Calculated properties

[r²SCAN with HSE06 band edges] rhombohedral YOF, Ni incorporated on the Y sublattice (remark: such peaks were too low in GaN; this method missed its lab check on levels): luminescence band maximum for radiative capture of an electron by the defect with charge 0 = 2.99 eV
[rev-vdW-DF2] clean gold (111) surface, ordered monolayer of the phosphonic acid C11H25O4P (R-PO(OH)2 → RPO3H* + ½ H2, R = 11-hydroxyundecyl) (remark: not checked against measurements; without the herringbone reconstruction; a small difference, which magnifies errors): ΔE per added molecule (3.43 → 3.92 molecules/nm², ΔE < 0 favorable) = -1.3 eV, ΔE per added molecule (3.92 → 4.58 molecules/nm², ΔE < 0 favorable) = -1.9 eV
[rev-vdW-DF2] low-cristobalite SiO2(101) (single-silanol coverage: 4.9 nm⁻²), band of the bend of OH bonded to Si (the higher in wavenumber of 2 such; one mode per cell) at the reacting site after the step O-H* + SiMe3(OMe) → O-SiMe2(OMe)* + CH4, in-plane cell area of 1.6 nm² (remark: such values missed their lab check in r2SCAN+rVV10; the product may have lower forms): wave number (harmonic) = 1067 cm^-1
[PBEsol on HSE06 geometries] Al2O3-covered, gallium-terminated GaAs(001), Ga dangling bond (backed by two As and one O) (charge -1; 0.1 Å into the GaAs from the interface; nearest its centre are Ga at 0.0 Å, O at 2.1 Å and As at 2.6 Å) in a stack (remark: atoms' shifts narrowly missed their lab check; one small model of the interface): defect-induced initial-state O 1s CLS of a single atom at 3.3 Å from the centre of the defect = -0.19 eV, defect-induced initial-state O 1s CLS of a single atom at 3.5 Å from the centre of the defect = -0.19 eV, mean initial-state O 1s core-level shift (CLS) in binding energy due to the defect for 2 atoms at 3.6 Å from its centre = -0.21 eV, defect-induced initial-state Al 2p CLS of a single atom at 3.6 Å from the centre of the defect = -0.22 eV, defect-induced initial-state Ga 2p CLS of a single atom at 3.7 Å from the centre of the defect = -0.36 eV, defect-induced initial-state O 1s CLS of a single atom at 3.8 Å from the centre of the defect = -0.15 eV
[transition-state theory on HSE06-D3(BJ)//r²SCAN+rVV10] hydroxylated ZnO(10-10) (wurtzite) with 3.0 terminal OH, 3.0 bridging OH and 3.0 H2O per square nanometre, reaction O-H* + AlMe2(OiPr) → O-AlMe(OiPr)* + CH4 (first ligand exchange), A = 1.34 nm² per surface cell (remark: r2SCAN+rVV10 missed its lab check on barriers): log10[k(100 °C)/s⁻¹], starting from the adsorbed state = 1.7, log10[k(200 °C)/s⁻¹], starting from the adsorbed state = 4.0, log10[k(300 °C)/s⁻¹], starting from the adsorbed state = 5.5, log10[k(400 °C)/s⁻¹], starting from the adsorbed state = 6.6
[DD-r²SCAN] diamond cubic Si in Fd-3m, Se on Si's site next to interstitial F, in its lowest form at each charge: Ω_rel for q = +1 with EF at the valence-band maximum = 16.8 Å³, relaxation volume for q = +1, EF at the CBM = 14.1 Å³, dΔE_f/dε for (001) in-plane biaxial strain (positive in tension), q = +1, εF = 0 at the VBM = -132 meV/%, rate of change of the formation energy with uniaxial-stress tensile strain along [110], q = +1, Fermi energy at the valence band edge, lowest value over orientations = -124 meV/%, maximum strain derivative of the defect formation energy over orientations, uniaxial tension along [110], charge state +1, Fermi level at the VBM = 1 meV/%
[DFT-HSE06] interstitial C atom close to the interface between SiO2 and 4H-SiC(1-100), 1.2 Å into the amorphous SiO2 from interface 2, bonded to 1 C + 3 Si at charge +2, bonded to 4 Si at charge -2, Fermi level at the VBM of 4H-SiC, against graphite (remark: one site in one model; includes a wider rearrangement of the stack; the defect moves or rebonds away from this site; not checked against measurements): defect formation energy in charge state +1 = 1.35 eV, defect formation energy in charge state -1 = 4.37 eV, defect formation energy in charge state -2 = 7.53 eV
[HSE06 on r²SCAN+rVV10 geometries] O-deficient monoclinic ZrO2 (P21/c) with 1.56% of O sites vacant and uncompensated, in-plane lattice fixed to that of the (001)-oriented polar phase under -2% biaxial strain, own lowest-energy orientation, Zr32O63 supercell (remark: not checked against measurements): offset of the highest occupied level from that of the polar Pca2_1 film, aligned at the anions = -0.02 eV, E_CBM − E_CBM(polar Pca21 film), aligned at the anions = -0.20 eV
[r²SCAN+rVV10//rev-vdW-DF2] reaction Cu(P(CH3)3)(Cp)* → Cu(Cp)* + P(CH3)3* on Al-terminated θ-CuAl2(001) precovered with 21.9 Cu per nm², in-plane cell area 1.83 nm² (remark: the same calculation in rev-vdW-DF2 missed its lab check on clean surfaces' barriers; an adsorbate's ring lies on the surface, and has nearly left its metal; it may split as it lands; the layer has a lower arrangement that the search missed; the layer is metastable): activation barrier relative to the adsorbed reactant = 0.14 eV
[rev-vdW-DF2] Al(N(CH3)2)3* → Al(N(CH3)2)2* + N(CH3)2* on Al-terminated Ni2Al3(10-11) (remark: this method missed its lab check): activation barrier relative to the adsorbed reactant = 0.89 eV, transition-state energy relative to the gas-phase reactant = -2.27 eV
[r²SCAN ΔSCF on r²SCAN+rVV10 geometries] clean diamond(100)-(2×1) surface with symmetric dimers, surface C atom (bonded to 3 C, and to C of the adsorbate; 0.2 Å above the adsorbate-free surface's top heavy atom; one of 2 alike) beside reacted AlMe2Cl (split into CH2AlCl (on C), CH3 (on C) and H (on C)), areal coverage of 0.99 per square nanometer (remark: its lab check passed, but had no case like this; other products may be lower): BE(C 1s) relative to E_vac of the surface prior to adsorption (single-line experimental calibration) = 290.61 eV, C 1s relative binding energy (substrate line set to zero) = -0.34 eV, initial-state contribution to the substrate-referenced carbon 1s binding-energy shift = -0.32 eV, core-hole screening contribution to the C 1s BE shift relative to the substrate signal = -0.02 eV
[optB88-vdW on rev-vdW-DF2 geometries] clean rhodium (111) surface, ordered monolayer of the phosphonic acid C11H26NO3P (R-PO(OH)2 → RPO3H* + ½ H2, R = 11-aminoundecyl), packing density 4.6 molecules/nm², 2 per supercell (remark: not checked against measurements; noisy by about 0.05 eV): work function of the bare surface = 5.47 eV
[RPBE//rev-vdW-DF2] the reaction Si2Cl6* → 2 SiCl3* on Ni/Si-terminated NiSi(111) precovered with 1.9 dmap per nm², 1.54 nm² cell, dmap: 1-dimethylamino-2-propoxide (remark: the layer has a lower arrangement that the search missed; only an estimate, as no saddle converged; the reactant is unbound in this method, so this means little): activation barrier relative to the adsorbed reactant = 2.44 eV
[DFT-r2SCAN] amorphous 2:1:3 indium-gallium-zinc oxide, Ga atom (bonded to 4 O; 3.54 Å from the defect) at an O vacancy with one H 3.7 Å away (charge +1; as H on metal; the missing O was bonded to 3 In and 2 Zn; the metals nearest to the vacant site are Zn at 2.2 Å, In at 2.2 Å, In at 2.3 Å, In at 2.5 Å and Zn at 2.5 Å) (remark: not checked against measurements; a learned potential made the glass; without the cell's charged background, about 0.2 eV higher per unit of positive charge; with the core hole its sign may differ): initial-state Ga 1s core-level shift (CLS) from the mean Ga binding energy in the defect-free film = 0.21 eV, initial-state contribution to the Ga 1s binding energy shift, referenced to the same atom with no defect present = 0.01 eV
[r²SCAN on r²SCAN+rVV10 geometries] SiOₓ (amorphous, x = 1.5, cell formula Si44O66), reaction Si-Si + H2 → Si-H + H-Si of one molecule with one Si-Si bond, average of 2 typical bonds (remark: the same calculation in r2SCAN+rVV10 missed its lab check on reaction energies; the glass is a bond-switching model): reaction energy relative to the gas-phase molecule and the pristine glass (negative = exothermic) = 0.63 eV
[DD-r²SCAN] polar orthorhombic HfO2 in Pca2_1, N incorporated on the O sublattice, 4-fold Hf-coordinated O site, mean distance 2.18 Å, total magnetic moment 0 μB for q = +7 and 1 μB for q = +6 (remark: it has rearranged away from the named sites; a lower electronic state was found; one charge is never the lowest (negative U); an unsure charge correction; the carrier changes its orbital on the way; one vibration describes it poorly; a lower structure may be missing; from an extrapolated curve; such barriers missed their lab check, and real ones can be far lower): classical electron-capture energy barrier from the crossing of the configuration-coordinate curves, initial charge +7 = 0.01 eV
[HSE06 on r²SCAN geometries] amorphous 1:4:1 indium-gallium-zinc oxide, O atom (bonded to 4 Ga at 1.89 to 2.20 Å), quenched structure 7, no defects (remark: such values missed their lab check; a learned potential made the glass): ¹⁷O QCC (C_Q) = -3.47 MHz
[DD-r²SCAN] β-Ga2O3, Ca incorporated on the Ga sublattice next to Sn incorporated on the Ga sublattice, global-minimum configuration found for each charge state (remark: the supercell may bias an open shell's anisotropy; not checked against measurements): P_min (q = +1, EF at VBM), lowest principal value of the elastic dipole tensor Pij (P > 0 for expansion) = 19.8 eV, intermediate principal double-force moment of the defect (elastic dipole, positive = expansive), charge +1, Fermi level at the top of the valence band = 23.3 eV, largest principal value of the elastic dipole tensor in charge state +1 with the Fermi level at the VBM (positive for lattice expansion) = 27.4 eV
[ωB97M-V with measured sublimation enthalpies] the reaction Ir(C2H4)2(acac)(g) + 2 N2H4(g) → Ir(s) + 3/2 C2H4(g) + 4 HCN(g) + 2 CO(g) + 13/2 H2(g), acac: acetylacetonate (remark: this method missed its lab check): enthalpy of reaction at 298 K = 5.13 eV
[DD-PBE0 on HSE06 geometries] InP, N incorporated on the P sublattice next to antisite P on the In sublattice, charge +1, spin 1/2, about C3v symmetry, nucleus: In with 4 P at 2.54 to 2.61 Å, 7.05 Å from the atom with the most spin, mean of 3 alike (remark: this charge is never the stable one): N↑ − N↓ in the atom's Voronoi cell = 0.004 electrons
[LAK on r²SCAN geometries] amorphous ternary oxide containing indium and gallium in a mole ratio of 2 to 1, O atom (of a hydroxyl; neighbours Ga at 1.90 Å (which has 5 O), In at 2.08 Å (5 O); H at 0.987 Å; 0.99 Å from the defect) at interstitial H (charge +1; as a hydroxyl; nearest metals Ga at 2.5 Å, In at 2.7 Å, In at 2.8 Å, Ga at 3.1 Å and In at 3.1 Å) (remark: such values missed their lab check; a learned potential made the glass; includes a lasting rearrangement of the glass): ¹⁷O QCC (C_Q) = 6.91 MHz, EFG asymmetry parameter η = 0.76
[RPBE//r²SCAN+rVV10] otherwise saturated H/Si(110) surface, reaction PH2* + H* → PH* + H2(g) (elimination from an adsorbed fragment; the group's H leaves with the other site's H) at two bonded surface atoms (Ge-PH2 and Ge-H), in-plane supercell area of 1.25 nm² (remark: not checked against measurements; the path's product lies well above the lowest): Ea,rev (from adsorbed products) = 0.06 eV
[r²SCAN+rVV10] initially bare α-Al2O3(1-102), after adsorbing 12.3 HF per nm², 1.22 nm² cell (remark: a rebuilt layer, which a real surface needn't reach; from a provisional projection): H-O ICOHP (avg.), added H attached to 1 O = -8.99 eV, average H–O ICOBI of added H atoms coordinated to 1 O = 0.72
[DFT-HSE06] MgO, Li incorporated on the Mg sublattice next to H at an interstitial site, charge -1, spin 1/2, about C3v symmetry, nucleus: Li with 1 H at 1.69 Å and 3 O at 2.00 Å, part of the defect, 1.69 Å from the atom with the most spin (remark: this charge is never the stable one): ⁷Li isotropic hyperfine coupling constant = 19.7 MHz, anisotropic ⁷Li hyperfine constant b (A∥ = a + 2b) = 4.13 MHz, ⁷Li quadrupolar coupling constant CQ = -0.04 MHz, N↑ − N↓ in the atom's Voronoi cell = 0.012 electrons, PAW-sphere s spin population of the atom = 0.002 electrons, p-projected spin magnetization within the atom's PAW sphere = 0.004 electrons